DFT results

Crystal  Method  Remark  Result
amorphous Ta0.77Ge0.13Bi0.1O2.335  r²SCAN with HSE06's shift  a learned potential made the glass  calculated Tauc band gap 4.566 eV; n(633 nm) 2.054
amorphous Zr0.65Hf0.22Al0.13O1.935  r²SCAN with HSE06's shift  a learned potential made the glass  calculated Tauc band gap 5.213 eV; n(633 nm) 2.128
amorphous Ge35Sb34Te31  r²SCAN with HSE06's shift  a learned potential made the glass; this method failed a lab check: Tauc gap, between like materials  calculated Tauc band gap 0.274 eV
amorphous Al80P20 oxide  r²SCAN with HSE06's shift  a learned potential made the glass  calculated Tauc band gap 6.235 eV; n(633 nm) 1.601
amorphous Al0.41Hf0.35Ba0.24O1.555  r²SCAN with HSE06's shift  a learned potential made the glass  calculated Tauc band gap 5.692 eV; n(633 nm) 1.812
amorphous Hf82La9Sc9 oxide  r²SCAN with HSE06's shift  a learned potential made the glass  calculated Tauc band gap 5.433 eV; n(633 nm) 2.104
amorphous Ta34Hf29Y24Ti13 oxide  r²SCAN with HSE06's shift  a learned potential made the glass  calculated Tauc band gap 4.474 eV; n(633 nm) 2.115
amorphous Si0.69Mg0.31OxNy (N/(N+O) = 0.5)  r²SCAN with HSE06's shift  a learned potential made the glass  calculated Tauc band gap 5.090 eV; n(633 nm) 1.802